First-principles data

At the r2SCAN meta-GGA level, the point defect V_{Ni}^{×} (next to 8 Al, 2 Ni and 2 Pt) in TiPtNi3Al5 in P1 (relative to the pure elements, supercell of 30 atoms) shows an E_f of 1.10 eV.